Simulation summary

r2SCAN+rVV10 gives antipolar orthorhombic (Pbca) Hf0.5Zr0.5O2 with La on 9.38% of the cation sites and P on 9.38% of the cation sites (stress-free, one quasi-random Hf13Zr13La3P3O64 cell) (remark: not checked against measurements) a ΔE relative to the monoclinic phase of 20.5 meV per formula unit.